First-principles data

| compound | space group | functional | remark | formation enthalpy [eV atom⁻¹] |
|---|---|---|---|---|
| CoAgCu3 | R3m | DFT (r2SCAN) | - | 0.18 |
| Nb3W3Mo3Mn2Fe | Imm2 | hybrid DFT (HSE06) | doubtful | 0.19 |
| BaTi2N3 | Immm | r2SCAN+SOC | - | -1.57 |
| Tl2Se5 | I4/m | MS-PBEl | - | -0.04 |
| Ta2MoCu6Al3 | Cmmm | MACE-MPA-0 (machine-learned potential) | - | -0.10 |
| RbLi2BiBrCl5 | P1 | DFT (r2SCAN) | - | -1.73 |
| YSbS3 | P2_1/m | DFT (r2SCAN) | - | -1.34 |
| BaPtGe3 | I4mm | DFT (r2SCAN) | - | -0.68 |
| CsBaN3O6 | R3 | MACE-MPA-0 (machine-learned potential) | - | -1.19 |
| LuNbN2 | P63/mmc | DFT (LDA) | doubtful: it includes the strain energy of another functional's geometry | -1.95 |
| LaZrCu2Sb2 | P-3m1 | DFT-PBEsol | - | -0.63 |
| W2NbMo | P-1 | SevenNet-l3i5 (machine-learned potential) | - | -0.08 |
| SrPdTe | I4_1md | DFT-PBEsol | - | -1.12 |
| VNi5 | Cmmm | DFT (r2SCAN) | - | -0.13 |
| Ba2GaSi5In2 | Amm2 | hybrid DFT (HSE06) | doubtful: it includes the strain energy of another functional's geometry | -0.14 |
| Sb2S5 | C2/c | r2SCAN+D3(BJ)-ATM | - | -0.05 |